- aluminum nitride, titanium at the aluminum position, charge -1, spin 1, about C3v symmetry, nucleus: Al with 4 N at 1.84 to 1.92 Å, 3.22 Å from the atom with the most spin, mean of 3 alike: PBEsol on HSE06 geometries (remark: the isotropic part lacks core polarization) isotropic ²⁷Al hyperfine coupling a 3.75 MHz, axial ²⁷Al hyperfine coupling b (A∥ = a + 2b) -0.26 MHz
- sapphire (alumina), chlorine at the oxygen position adjacent to zinc at the aluminum position, charge +1, spin 1/2, about C1 symmetry, nucleus: Al with 6 O at 1.85 to 1.96 Å, 1.96 Å from the atom with the most spin: r²SCAN on HSE06 geometries (remark: the isotropic part lacks core polarization) isotropic ²⁷Al hyperfine coupling a -14.5 MHz, axial ²⁷Al hyperfine coupling b (A∥ = a + 2b) 0.74 MHz